Computed values

nitrogen incorporated in place of oxygen in an amorphous oxide of In, Ga and Zn in the atomic ratio 3:1:1, on a threefold-coordinated O site with In neighbors at 2.03, 2.06 and 2.09 Å in the pristine host / r²SCAN (remark: a learned potential made the glass; not checked against measurements, and a related check on crystals missed; one site in one model) / (+1/−1) CTL above the VBM 1.03 eV
technetium–palladium neutral-atom pair in isolation, lowest state found, referenced to the free atoms / scalar-relativistic Hartree-Fock (remark: not checked against measurements) / pair interaction energy at an interatomic distance of 0.7 Å 956.4 eV / pair interaction energy at an interatomic distance of 0.8 Å 553.8 eV / pair interaction energy at an interatomic distance of 0.9 Å 326.4 eV / pair interaction energy at an interatomic distance of 1 Å 197.6 eV / pair interaction energy at an interatomic distance of 1.1 Å 122.6 eV / pair interaction energy at an interatomic distance of 1.2 Å 76.92 eV
tin in place of indium plus added hydrogen close to where amorphous Al2O3 meets the (001) surface of bixbyite-phase In2O3, in bixbyite In2O3, 0.9 Å from interface 1 / TASK (remark: one site in one model; one charge is only metastable; the passivant doesn't stay bonded at the defect; its depth differs with its charge; the same calculation in HSE06 missed its lab check) / (+2/+1) charge-transition level measured from the valence-band top of bixbyite In2O3 4.75 eV
AlSc in Pm-3m, cubic, Cl_i / LAK + defect scattering theory (remark: not checked against measurements) / residual resistivity per atomic percent in the dilute limit 19.9 μΩ cm per at.%
reaction Ni(tmeda)Cl2* + SiH3* → Ni(tmeda)Cl* + SiH3Cl* on Si-terminated NiSi2(111), tmeda: tetramethylethylenediamine / rev-vdW-DF2 (remark: this method missed its lab check; the path may rise further; only an estimate, as no saddle converged; further bonds break past the saddle) / barrier height from the separately adsorbed reactants 0.94 eV
C in Fd-3m, Be on C's site next to interstitial H, charge -1, Cs symmetry, local vibrational mode: the 2nd highest of 3 / r²SCAN / harm. freq. 2085 cm-1 / ω_harm (defect H → D) 1628 cm-1 / harmonic frequency with ¹³C replacing one ¹²C atom 1.12 Å from the defect's H 2075 cm-1
OH-terminated amorphous Al2O3 (7.2 OH nm⁻²), reaction [C2H3O2]* + MoCl5 → Cl* + [C2H3O2]MoCl4* at a full inhibitor layer of acetic acid (bound by AcOH + OH* → C2H3O2* + H2O; 5.4 per nm²), 1.11 nm² supercell / r2SCAN+rVV10 (remark: not checked against measurements; one patch of a glass that a learned potential made; other bonds change too; the reference layer relaxed to a lower form; the slab has a lower form) / reaction energy from the separated reactants to the adsorbed products -0.22 eV
Si(111) with one H on each top Si atom, etch step (*Si)Ge(OH)3 + H2O(g) → *SiH + Ge(OH)4(g) (H2O breaking the last Ge-Si back bond), 1.15 nm² surface cell / RPBE//r2SCAN+rVV10 (remark: r2SCAN+rVV10 missed its lab check on barriers) / barrier height measured from the adsorbed state 1.90 eV / E_TS relative to the separated reactants 1.70 eV / reverse barrier from the adsorbed products 1.65 eV
amorphous InGaZnO4 (cooled at 270 K/ps), O atom (bonded to 1 In and 2 Ga; 2.51 Å from the defect) at an O vacancy holding one H (charge -1; as H on metal; the missing O was bonded to 2 In, 1 Ga and 1 Zn; nearest metals Zn at 1.8 Å, In at 1.8 Å, Ga at 1.9 Å, In at 2.7 Å and Ga at 3.3 Å) / HSE06 on r2SCAN geometries (remark: such values missed their lab check; a learned potential made the glass; it may ionize in a larger cell; metals trap two of the electrons, and in HSE06 such forms are almost never as stable as charge +1; includes a lasting rearrangement of the glass; the sign means little, as η is near 1) / ¹⁷O quadrupolar coupling constant C_Q 4.94 MHz
[Al(C5HF6O2)(H2O)4]²⁺ in aqueous solution, octahedral, singlet, ligand bound by 2 carbonyl O; ligand, in any protonation state: hexafluoroacetylacetonate / ωB97M-V/SMD//B3LYP-D4 with no outer waters / lowest Wiberg bond order from Al to the ligand's carbonyl O 0.40 / highest Wiberg bond order from Al to the ligand's carbonyl O 0.41 / min. Al–O(aqua) Wiberg bond order (WBO) 0.36 / maximum Al–OH₂ Wiberg bond index 0.37
clean m-HfO2(-111), top Hf atom (originally bonded to 6 O) carrying 2 HCOO (the surface has 2 H on its O atoms), 1.31 nm² surface cell / r2SCAN+rVV10 (remark: a state may be metastable) / q_Bader(Hf) 2.75 e / Q_Bader(ligands, total) -1.52 e / Δz of the Hf atom (positive outward) 0.00 Å / smallest bond length linking the hafnium atom to the surface 2.07 Å / number of surface bonds retained by the Hf atom 5
dissociative ionization channel Sn(allyl)(g) + e⁻ → Sn(g) + allyl⁺(g) + 2 e⁻ / r2SCAN-D4//ωB97X-D3(BJ) (remark: not checked against measurements; an atom's spin-orbit lowering may be too small) / thermodynamic threshold (T = 0 K) 10.31 eV